Simulation summary

DFT-PBEsol predicts that MgZnO2 (P-4m2) (at 10 GPa) has a volume of 11 Å³ per atom.
PET-MAD-S 1.6 (machine-learned potential) predicts that CuInAsCl (I2_12_12_1) (+3.6% biaxial strain in the (001) plane) has a volume of 25 Å³ per atom.